{"compound": "wurtzite aluminium nitride", "space_group": "P63mc, #186", "system": "Mg–vacancy defect pair (Mg_Al–V_Al), charge -1, spin 3/2, about Cs symmetry, nucleus: N with 3 Al at 1.84 Å, 3.23 Å from the atom with the most spin", "method": "r2SCAN on HSE06 geometries", "remark": "in a test radical the isotropic part was over 25% off the all-electron value", "isotropic ¹⁴N hyperfine coupling a [MHz]": 12.3, "axial ¹⁴N hyperfine coupling b (A∥ = a + 2b) [MHz]": 5.94}
{"compound": "wurtzite gallium mononitride", "space_group": "P63mc, #186", "system": "Mn–O defect pair (Mn_Ga–O_N), charge +1, spin 2, about Cs symmetry, nucleus: N with 1 Mn at 1.93 Å and 3 Ga at 1.97 to 1.98 Å, 1.93 Å from the atom with the most spin", "method": "HSE06", "isotropic ¹⁴N hyperfine coupling a [MHz]": -3.33, "axial ¹⁴N hyperfine coupling b (A∥ = a + 2b) [MHz]": -1.70, "quadrupole coupling eQVzz/h of ¹⁴N [MHz]": 1.05, "field-gradient asymmetry η": 0.02, "net spin on the atom (in its Voronoi cell) [electrons]": -0.081, "net s spin on the atom (in its PAW sphere) [electrons]": -0.007}
{"compound": "h-BN", "space_group": "P63/mmc", "system": "Al on B's site next to Si on B's site, at the measured lattice, charge 0, spin 1/2, about C1 symmetry, nucleus: N with 3 B at 1.44 to 1.45 Å, 3.76 Å from the atom with the most spin", "method": "r2SCAN on HSE06 geometries", "remark": "in a test radical the isotropic part was over 25% off the all-electron value", "isotropic ¹⁴N hyperfine coupling a [MHz]": 3.10, "axial ¹⁴N hyperfine coupling b (A∥ = a + 2b) [MHz]": 0.60}